Computed values

[r2SCAN ΔSCF] amorphous In-Ga-Zn oxide (In:Ga:Zn = 1:1:4), In atom (neighbours O at 2.13, 2.19, 2.21 and 2.33 Å; H at 1.80 Å; nearest metal Zn at 3.07 Å; 1.8 Å from the defect) at interstitial H (charge -1; as H on metal; nearest metals In at 1.8 Å, In at 2.0 Å, Zn at 3.0 Å, Zn at 3.0 Å and Zn at 3.2 Å) (remark: not checked against measurements; a learned potential made the glass; usually not the lowest form at this charge; includes a lasting rearrangement of the glass; without the cell's charged background, about 0.2 eV higher per unit of positive charge): In 3d BE shift vs. mean In BE of the defect-free film = 0.23 eV
[transition-state theory on r2SCAN+rVV10] bare W(110) slab, reaction Ru(dmbd)(CO)3 → C9H9O3Ru* + H* (by C-H scission; Ru(dmbd)(CO)3 = tricarbonyl(2,3-dimethylbutadiene)ruthenium), 1.13 nm² periodic slab, gas held at 10 Pa (remark: this method missed its lab check on sticking probabilities; assumes that the H is carried off; with estimated vibrations): log10 of the site-normalized net reaction rate in s⁻¹ at 150 °C, with competing channels neglected = 3.0, log10 of the site-normalized net reaction rate in s⁻¹ at 250 °C, with competing channels neglected = 4.1, log10 of the site-normalized net reaction rate in s⁻¹ at 350 °C, with competing channels neglected = 4.1, log10 of the site-normalized net reaction rate in s⁻¹ at 450 °C, with competing channels neglected = 4.1
[transition-state theory on RPBE//r2SCAN+rVV10] otherwise clean Ge(001)-(2×1) surface, reaction SiH2* → Si* + H2(g) (elimination from an adsorbed fragment; the group's H leaves with one of its own H atoms) bridging neighbouring atoms of two dimers in one row (Ge and Ge), cell cross-section 2.56 nm² parallel to the surface (remark: not checked against measurements): log₁₀ of the first-order rate constant for barrier crossing at 300 °C, in s⁻¹ = -1.7, log₁₀ of the first-order rate constant for barrier crossing at 400 °C, in s⁻¹ = 0.6, log₁₀ of the first-order rate constant for barrier crossing at 500 °C, in s⁻¹ = 2.3
[PBEsol on r2SCAN geometries] C [Fd-3m, cubic], carbon recoil atom, PKA bonded to 4 C, 184-atom supercell, T = 0 K, recoil about 3° off [110] and 37° from the direction to a bonded neighbor, impact parameter 0.1 Å with the C atom 2.5 Å ahead, single trajectory at a PKA energy of 61.6 eV (remark: not checked against measurements): trajectory maximum of E_pot − E_pot(perfect crystal) = 49.93 eV
[r2SCAN meta-GGA] interstitial H at the metastable form of the coincidence interface of C54 TiSi2(001) with N-terminated wurtzite AlN(000-1), most stable interstitial site, one solute atom per 0.79 nm², matched at 4:9 surface cells, rotated by 0.1°, AlN strained by 2.5% and 1.9%, with a the shortest axis and c the longest (remark: not checked against measurements; an idealized interface, with no sites tried inside the AlN; the clean interface may be only metastable): segregation energy from the TiSi2 lattice interior, interstitial reference site (negative = stable segregation) = -0.91 eV
[ωB97M-V//ωB97X-D3(BJ)] the gas-phase dissociative ionization e⁻ + SiHF → SiF + H⁺ + 2 e⁻ (remark: not checked against measurements): thermochemical threshold E_th(0 K) = 16.63 eV
[r2SCAN meta-GGA] Ag [Fm-3m, cubic], freestanding nanowire (growth direction [110], diameter 0.55 nm), 4 atoms in one repeat length: g(E_F), electronic density of states per atom at the Fermi level = 0.251 states/(eV atom)
[RPBE//rev-vdW-DF2] reaction 11 NiSi2(s) + NiCp2(g) → 12 NiSi(s) + 10 SiC(s) + 5 H2(g) (remark: this method missed its lab check, putting depositions too far uphill): electronic energy change of the reaction, ΔE = -5.39 eV, reaction free energy at 200 °C with each gas at 1 bar = -7.73 eV, reaction free energy at 300 °C with each gas at 1 bar = -7.99 eV, reaction free energy at 400 °C with each gas at 1 bar = -8.26 eV